DFT results

crystal, case, theory, remark, "log10(r_net / s⁻¹) per site at 150 °C, competing reactions neglected", "log10(r_net / s⁻¹) per site at 250 °C, competing reactions neglected", "log10(r_net / s⁻¹) per site at 350 °C, competing reactions neglected"
"W (110), bare", "reaction [C5H4N]* + Hf(NMe2)4 → NMe2* + [C5H4N]Hf(NMe2)3* (Hf(NMe2)4 = tetrakis(dimethylamido)hafnium) at a full inhibitor layer of pyridine (bound by pyridine → C5H4N* + ½ H2; 4.7 per nm²), 1.48 nm² cell, gas at 10 Pa", transition-state theory on optB88-vdW//r2SCAN+rVV10, "not checked against measurements; from a constrained structure, not a true saddle; the final products' energy is unknown; with estimated vibrations", -54.1, -45.1, -38.9
a-SiO2 with an OH site density of 4.1 sites/nm², "reaction O-H* + Ru(EtCp)2 → O-Ru(EtCp)* + EtCpH (Ru(EtCp)2 = bis(ethylcyclopentadienyl)ruthenium) at a full inhibitor layer of (3-aminopropyl)triethoxysilane (bound by APTES + H* → SiC7H18NO2* + C2H6O; 1.4 per nm²), less one molecule per cell,, 1.45 nm² cell, gas at 10 Pa", transition-state theory on optB88-vdW//r2SCAN+rVV10, "not checked against measurements; one patch of a glass that a learned potential made; the product can fall back, so it assumes a further step that takes 1 s; the slab has a lower form; with estimated vibrations", -18.0, -12.9, -10.8